Simulation summary

| formula | symmetry | functional | result |
|---|---|---|---|
| 4H-SiC, doped with 10^20.65 cm⁻³ Ga, grown at 2200 °C with anion share 1 | - | r2SCAN | log₁₀ of the valence-band hole concentration in cm⁻³ 20.65 |
| Rb2GeS3 | C2/m | r2SCAN+rVV10 | total magnetic moment per atom 0.00 μB/atom |
| Ti4In2N5 | P-3m1 | r2SCAN | total magnetic moment per atom 0.00 μB/atom |
| h-BN with C substitutions at B sites (0,0), (1,-1), (1,0) and N sites (0,-1), (1,-1), (1,1) under an applied strain of (+1%, 0%) | - | r2SCAN Berry phase and orbital centroids | Δμ 16.4 D |